HSEsol predicts that tetragonal Cd1 Rb1 Sb1 in P4/nmm, no. 129 has a formation energy from the elements of -0.46 eV/atom.
r2SCAN+rVV10 predicts that 1T-LiTiSe2 (remark: the magnetic order is undecided) has a largest local moment of 0.81 μ_B, a μ_0M_s of 0.16 T and a ferromagnetic stabilization energy relative to the lowest competing magnetic order of 2 meV per magnetic atom.
PBE predicts that hexagonal B2 Sn1 Ti2 in P-6m2, no. 187 has a total magnetic moment per atom of 0.00 μ_B/atom.
r2SCAN linear response gives LaBi3Fe4O12 in R3c a magnon band width W_mag (linear-response method) of 106 meV, a Weiss constant θ from linear-response J_ij of -886 K and a spin-wave velocity v_sw from linear-response theory of 36.9 km s⁻¹.
HSE06 predicts that CsLuS2 in P63/mmc has a calculated minimum direct band gap of 3.89 eV.
PBE gives monoclinic Co1 Cu1 Ga2 Sc2 in P21/m, no. 11 a total magnetic moment per atom of 0.00 μ_B/atom.
r2SCAN+rVV10 gives orthorhombic Cl10 Cs6 Cu3 in Fmmm, no. 69 an average volume per atom of 33.0 A^3/atom.
AFQMC on the volume (against r2SCAN) gives orthorhombic Li1 O6 Sc1 Ti2 in Pmc21, no. 26 a relative AFQMC correction to the equilibrium volume of -0.5 %.
r2SCAN+U predicts that monoclinic Cs2 F1 Fe1 O5 S1 in P21/m, no. 11 has a formation energy from the elements of -2.06 eV/atom.
PBE predicts that tetragonal B2 C2 Gd1 in P4/mbm, no. 127 has a formation energy from the elements of -0.45 eV/atom.
PBE predicts that cubic Li1 Mg3 Sn2 in Pn-3m, no. 224 has a mass per unit volume of 3.40 g/cc, a signed distance to the hull of all other phases (positive above) of 54 meV/atom, a cohesive energy (E_coh) of 2.26 eV/atom and a total density of states (TDOS) at E_F of 0.46 per eV per atom.
r2SCAN gives hexagonal B2 Gd1 Ir3 in P6/mmm, no. 191 (remark: the magnetic order is undecided) a total magnetic moment per atom of 0.00 μ_B/atom.
r2SCAN gives monoclinic Mg1 S7 Y4 in Cm, no. 8 an average volume per atom of 22.1 A^3/atom.
PBE0 predicts that Mg5B6O14 in P-1 has a calculated bandgap energy of 7.80 eV.
r2SCAN gives hexagonal B6 Gd1 Nb2 in P6/mmm, no. 191 a shear modulus of 216 GPa and a tensile modulus of 498 GPa.
HSE06 predicts that FeOCl-type TiOCl in Pmmn has a formation energy from the elements of -2.62 eV/atom. In the lab, it shows a formation enthalpy of -180 kcal/mol (298 K).